Simulation summary

Formula  Functional  Result  lab value
LaVO4(001) with a SrCl2(110) overlayer  r2SCAN+rVV10 with HSE06 band edges  hole barrier from SrCl2 into LaVO4 0.453 eV; electron barrier from LaVO4 into SrCl2 1.98 eV  -
HgCdTe2(001) [zincblende (100)] with a NaF(100) overlayer  r2SCAN+rVV10 with HSE06 band edges  hole barrier from NaF into HgCdTe2 -3.81 eV; electron barrier from HgCdTe2 into NaF 4.59 eV  -
CuInSe2(110) with a cubic CdS(110) overlayer  r2SCAN+rVV10 with HSE06 band edges  hole barrier from CdS into CuInSe2 -1.12 eV; electron barrier from CuInSe2 into CdS 0.245 eV  the interface of CdS with CuInSe2: valence band offset = 0.8 eV (CuInSe2's edge is the higher, polycrystal, Cu-poor CuInSe2 film surface, chemical bath deposited CdS with S/Se intermixing, photoelectron spectroscopy), conduction band offset = 0 eV (in size, film, Cu-poor polycrystalline CuInSe2, chemical-bath CdS, S/Se intermixed interface, inverse photoemission and photoemission)
CaCO3(10-14) with a rhombohedral Al2O3(11-23) overlayer  r2SCAN+rVV10 with HSE06 band edges  hole barrier from Al2O3 into CaCO3 -1.01 eV; electron barrier from CaCO3 into Al2O3 0.0568 eV  -
ZnSb(100) with a BaO(100) overlayer  r2SCAN+rVV10 with HSE06 band edges  hole barrier from BaO into ZnSb -1.48 eV; electron barrier from ZnSb into BaO 1.08 eV  -
MgSiAs2(101) with a Sc2Te3(001) overlayer  r2SCAN+rVV10 with HSE06 band edges  hole barrier from Sc2Te3 into MgSiAs2 0.726 eV; electron barrier from MgSiAs2 into Sc2Te3 -0.702 eV  -
SrP(10-10) with a NaCl(100) overlayer  r2SCAN+rVV10 with HSE06 band edges  hole barrier from NaCl into SrP -5.12 eV; electron barrier from SrP into NaCl 0.425 eV  -
hexagonal CdSe(11-20) with a KBr(100) overlayer  r2SCAN+rVV10 with HSE06 band edges  hole barrier from KBr into CdSe -1.13 eV; electron barrier from CdSe into KBr 2.93 eV  -